Formula	System	Theory	Remark	Enthalpy relative to the separated reactants at 298 K [kJ/mol]
exit-channel complex of the gas-phase Zn(C2H5)2 + AlI3 → Zn(C2H5)I + Al(C2H5)I2 ligand exchange	spin singlet	PW6B95-D3(BJ)//ωB97X-D3(BJ)	not checked against measurements	-162.9
gas-phase association complex of CH3C(O)OH and cyclo-(NHSiH2NHSiH2) preceding formation of CH3C(O)OSiH2NHSiH2NH2	singlet; second reactant: a molecular model of a silazane ring of two Si; surface modeled: silicon nitride	PBE0-D3(BJ)//ωB97X-D3(BJ)	not checked against measurements; a structure keeps a stray imaginary mode	-36.4
product complex for the gas-phase silylation reaction InF3 + Si2H6 → In(SiH3)F2 + SiH3F	spin singlet	PBE0-D3(BJ)//ωB97X-D3(BJ)	not checked against measurements	-182.6
an intermediate of the gas-phase ligand exchange MoF6 + AlCl3 → MoClF5 + AlCl2F	singlet, with both the old and the new bonds	PBE0-D3(BJ)//ωB97X-D3(BJ)	not checked against measurements	-38.2
the reactant complex of the gas-phase ligand exchange MoOCl3 + Al(CH3)3 → MoO(CH3)Cl2 + Al(CH3)2Cl	doublet	r²SCAN-D4//ωB97X-D3(BJ)	not checked against measurements	-98.5
the reactant complex of the gas-phase ligand exchange SiH3N(CH3)2 + AlH3 → SiH4 + AlH2(N(CH3)2)	singlet	r²SCAN-D4//ωB97X-D3(BJ)	not checked against measurements	-115.8
intermediate minimum on the potential energy surface for the gas-phase ligand exchange MoBr4 + Al(CH3)2Cl → MoBr3Cl + Al(CH3)2Br	spin triplet, original bonds retained alongside the new ones	PBE0-D3(BJ)//ωB97X-D3(BJ)	not checked against measurements	-75.6
exit-channel complex of the gas-phase Al(C2H5)3 + BH3 → AlH(C2H5)2 + BH2CH2CH3 ligand exchange	spin singlet	ωB97M-V//ωB97X-D3(BJ)	not checked against measurements	-164.3